Q: What does HSE06 (partly with r2SCAN force constants) + T-matrix give for silver substituting for silicon (Ag_{Si}) in 4H-carborundum [P6_3mc] (polytype 4H, site Si(h), charge state 0, 3 unpaired e⁻) (remark: not checked against measurements; leaves out scattering by the defect's spin or reorientation; from a small supercell, whose images affect the defect strongly)?
A: The resonance frequency for phonon scattering is 3.8 THz.

Task: estimate the r2SCAN + T-matrix result for tantalum substituting for gallium (Ta_{Ga}) in corundum-type gallia (charge state +2) (remark: not checked against measurements; the defect's scattering is probably a little low; a weak resonance can come from the cell's size).
Answer: resonance frequency for phonon scattering 2.8 THz

Q: What does r2SCAN + T-matrix give for zirconium substituting for aluminum (Zr_{Al}) in wurtzite aluminium nitride (uncharged, spin magnetic moment 1 μB) (remark: not checked against measurements; leaves out scattering by the defect's spin or reorientation; the change in the bonds probably reaches beyond the atoms calculated; the force constants are rough)?
A: The resonance frequency for phonon scattering is 1.8 THz.

Q: What does HSE06 (partly with r2SCAN force constants) + T-matrix give for tungsten substituting for indium (W_{In}) in ZnInGaO4 (IGZO) [R3m] (ordered approximant, net defect charge +3 e) (remark: not checked against measurements; the defect's scattering is probably a little low; a weak resonance can come from the cell's size; the change in the bonds probably reaches beyond the atoms calculated; the real, disordered material conducts heat much less well)?
A: The resonance frequency for phonon scattering is 1.5 THz.

Q: What does HSE06 (partly with r2SCAN force constants) + T-matrix give for hydrogen in an interstitial position (H_{i}) in BN (boron nitride) [F-43m] (charge state -1) (remark: not checked against measurements; the defect's scattering is probably a little low; a weak resonance can come from the cell's size)?
A: The resonance frequency for phonon scattering is 10 THz.

Task: estimate the r2SCAN + T-matrix result for Bi on Ge's site in zinc-blende GeSi [F-43m] (ordered model, charge +1) (remark: not checked against measurements; the real, disordered material conducts heat much less well).
Answer: resonance frequency for phonon scattering 2.0 THz

Task: estimate the HSE06 (partly with r2SCAN force constants) + T-matrix result for boron in an interstitial position (B_{i}) in diamond (carbon) (uncharged, spin magnetic moment 1 μB) (remark: not checked against measurements; leaves out scattering by the defect's spin or reorientation; from a small supercell, whose images affect the defect strongly).
Answer: resonance frequency for phonon scattering 9.7 THz

Q: What does r2SCAN + T-matrix give for molybdenum substituting for tin (Mo_{Sn}) in tetragonal rutile stannic oxide (charge state +2) (remark: not checked against measurements; the defect's scattering is probably a little low; a weak resonance can come from the cell's size; the change in the bonds probably reaches beyond the atoms calculated)?
A: The resonance frequency for phonon scattering is 2.2 THz.

Q: What does PBEsol (partly with r2SCAN force constants) + T-matrix give for beryllium substituting for gallium (Be_{Ga}) in wurtzite gallium(III) nitride (charge state -1) (remark: not checked against measurements; the defect's scattering is probably a little low; a weak resonance can come from the cell's size)?
A: The resonance frequency for phonon scattering is 7.6 THz.

Task: estimate the r2SCAN + T-matrix result for H on As's site in zinc-blende GaAs [F-43m] (charge -2, H relaxed off the site, like an interstitial beside a vacancy) (remark: not checked against measurements; the defect's scattering is probably a little low; a weak resonance can come from the cell's size; rough, as an atom is too loosely held to be harmonic).
Answer: resonance frequency for phonon scattering 0.84 THz

Task: estimate the PBEsol (partly with r2SCAN force constants) + T-matrix result for ruthenium substituting for indium (Ru_{In}) in zinc blende indium(III) phosphide [F-43m] (charge state +1) (remark: not checked against measurements; the defect's scattering is probably a little low; a weak resonance can come from the cell's size; from a small supercell, whose images affect the defect strongly).
Answer: resonance frequency for phonon scattering 2.8 THz

Task: estimate the PBEsol (partly with r2SCAN force constants) + T-matrix result for P on Sb's site in AlSb [F-43m] (neutral) (remark: not checked against measurements).
Answer: resonance frequency for phonon scattering 2.9 THz

Q: What does r2SCAN + T-matrix give for barium substituting for aluminum (Ba_{Al}) in corundum (aluminium oxide) (charge state -1, Ba relaxed off-center) (remark: not checked against measurements; the defect's scattering is probably a little low; a weak resonance can come from the cell's size)?
A: The resonance frequency for phonon scattering is 3.9 THz.

Q: What does HSE06 (partly with r2SCAN force constants) + T-matrix give for silicon substituting for gallium (Si_{Ga}) in cubic gallium(III) antimonide (charge state +1) (remark: not checked against measurements; the defect's scattering is probably a little low; a weak resonance can come from the cell's size)?
A: The resonance frequency for phonon scattering is 2.8 THz.

Q: What does r2SCAN + T-matrix give for a substitutional cadmium atom (Cd_{Ge}) in diamond-cubic germanium (charge state -2) (remark: not checked against measurements)?
A: The resonance frequency for phonon scattering is 1.7 THz.

Q: What does PBEsol (partly with r2SCAN force constants) + T-matrix give for chromium substituting for beryllium (Cr_{Be}) in wurtzite beryllia [P6_3mc] (q = -1, 5 unpaired spins) (remark: not checked against measurements; the defect's scattering is probably a little low; a weak resonance can come from the cell's size; leaves out scattering by the defect's spin or reorientation)?
A: The resonance frequency for phonon scattering is 3.9 THz.